| Crystal | Space group | System | Method | Result |
|---|---|---|---|---|
| ZrNi₂P₂ (zirconium nickel phosphide) | I4/mmm | - | MS-B86bl | density of states within about 0.2 eV of the Fermi level 0.331 states/eV per atom |
| intermetallic WMo₂Cr | P4/mmm | - | SCAN | density of states within about 0.2 eV of the Fermi level 0.494 states/eV per atom; mean Fermi velocity 4.623 10⁵ m/s |
| Ir₂Si (iridium silicide) | Fm3̄m | - | PBEsol+SOC | density of states within about 0.2 eV of the Fermi level 0.805 states/eV per atom |
| IrRu | Pmmn | - | AM05 | density of states within about 0.2 eV of the Fermi level 0.872 states/eV per atom |
| MnRuP4 | P2/m | - | DFT (r2SCAN) | density of states within about 0.2 eV of the Fermi level 0.269 states/eV per atom; spin polarisation near the Fermi level -98.11 %; largest spin moment on one atom 1.220 μB |
| intermetallic FeCo₄Ni | P3m1 | - | AM05 | density of states within about 0.2 eV of the Fermi level 1.093 states/eV per atom; spin polarisation near the Fermi level -66.50 %; largest spin moment on one atom 2.404 μB |
| V4FeW3 | Im-3m | +5.4% shear strain between [110] and [001] | r²SCAN+rVV10 | density of states within about 0.2 eV of the Fermi level 0.476 states/eV per atom |
| CaZnCu | P4/nmm | - | r²SCAN+rVV10 | density of states within about 0.2 eV of the Fermi level 0.470 states/eV per atom |